First-principles data

GGA-PBEsol gives a neutral Sb-on-Ti antisite (next to 4 Sb and 8 Ti) in tetragonal Ti₅In₂Sb (I4/mmm) (32-atom simulation cell) a N(E) within ~0.4 eV of E_F of 0.835 states/eV per atom.
rev-vdW-DF2 predicts that monoclinic Se₈TeO₃ (C2) has an enthalpy of formation of -0.10 eV per atom.
GGA-PBEsol predicts that a Mg-on-Ag substitution in rhombohedral Co₂AgCu₂ (R3̄m) (1 in every 7 substituted) (remark: doubtful) has a total magnetic moment per cell of 22.28 μB.
PET-OMAD-S+D3(BJ) (machine-learned potential) gives monoclinic Te₂AsPS (C2/m) an arithmetic mean of the Voigt and Reuss shear moduli of 26.77 GPa, an isotropic Young's modulus in the Voigt–Reuss–Hill (VRH) scheme of 68.90 GPa, a maximum zone-centre vibrational frequency of the computational cell of 284.7 cm^-1 and a ν (Hill average) of 0.287.
GGA-PBEsol gives the (11-20) surface of Ga2Al2NP3 (P3m1) (3.7 Å film) an average nearest-neighbour interatomic distance of 2.115 angstrom, a slab thickness d between the centres of the outermost atoms of 2.535 angstrom and a shortest interatomic distance of 1.809 angstrom.
HSE predicts that a neutral vacancy on the O sublattice (site 6 of 8) in monoclinic HfSn₂GeO₈ (Cm) (36-atom simulation cell) has an average nearest-neighbor outward relaxation at the defect site of -0.019 angstrom and a displacement d_max of the most displaced host atom of 0.298 angstrom.
vdW-DF-cx gives monoclinic PdGeSe₃ (C2/m) an average volume per atom of 24.4 Å^3/atom.
HSE predicts that monoclinic Ti₄Nb₃VN₈ (Cm) has a N(E) within ~0.4 eV of E_F of 0.275 states/eV per atom.
r²SCAN gives a neutral Mn-on-Te antisite in cubic MnCu₃Te₄ (P4̄3m) (32-atom simulation cell) a N(E) within ~0.4 eV of E_F of 0.552 states/eV per atom, a spin polarization P close to the Fermi level of 30.30 %, a total magnetic moment per cell of 15.87 μB and a maximum spin magnetic moment on a single atom of 4.533 μB.
HSE gives a neutral Cd interstitial in Cd4Zn2Se5Te (Cm) (36-atom cell) a theoretical largest E_g near the Fermi energy of 0.544 eV and a theoretical energy of the lowest unoccupied state relative to the highest occupied state of 0.065 eV.
HSE predicts that a K-on-Cs substitution in monoclinic CsLi₂H₃O₃ (P2₁/m) (1 in every 4 substituted) has a theoretical largest E_g near the Fermi energy of 6.016 eV and a theoretical energy of the lowest unoccupied state relative to the highest occupied state of 6.016 eV.
GGA-PBEsol gives a (110) slab of monoclinic Mg₈Pt₂Ni (C2/m) (slab thickness = 12.8 Å) a theoretical electronic band gap of 0.00 eV.
HSE predicts that an As-on-vanadium substitution in monoclinic LaVO₄ (P2₁/c) (1 in every 4 substituted) has a cell length a of 6.728 angstrom, a cell parameter along the b axis of 7.272 angstrom, a lattice parameter c of 8.402 angstrom, a doped-site bond distance d_avg, averaged over the 4 nearest neighbours of 1.683 angstrom and a relative change in volume per atom of 0.014 %.
HSE gives orthorhombic Sr₂Co₃O₅ (Immm) a maximum spin magnetic moment on a single atom of 2.626 μB.
rVV10 gives a neutral vacancy on the Se sublattice in trigonal Nb₂Pt₃S₈Se₂ (P3̄m1) (45-atom cell, μ_i = μ_i(pure element)) a ΔE_f of 1.11 eV.
r²SCAN gives the (100) surface of CoAg3Cu2 (C2/m) (12.3 Å film) a net magnetization of 0.30 μB per atom.